DD-RSH-CAM predicts that a Pd-on-Zn substitution (Pd_Zn) in ZnTe has a distance from the Pd atom to its nearest neighbour, Te (charge +1) of 2.60 Å, a displacement of the Pd atom from the lattice site (charge +1) of 0.09 Å, a distance from the Pd atom to its nearest neighbour, Te (charge 0) of 2.61 Å, a displacement of the Pd atom from the lattice site (charge 0) of 0.17 Å, a distance from the Pd atom to its nearest neighbour, Te (charge -1) of 2.62 Å and a displacement of the Pd atom from the lattice site (charge -1) of 0.04 Å.